Calculated properties

Formula	Space group	System	Theory	Result
LaTaNbIr2	F222	-	PBEsol+DMFT	calculated energy gap 0.00 eV
Zn2Ge2P2SbAs	P1	+1.6% biaxial strain in the (001) plane	r²SCAN+D3(BJ)-ATM	average volume per atom 22.6 Å3/atom
Ba2CaH6	P-3m1	-	DD-PBE0	calculated energy gap 3.69 eV
LaY3O4Br2I2	I4mm	-	r²SCAN+D3(BJ)-ATM	average volume per atom 22.7 Å3/atom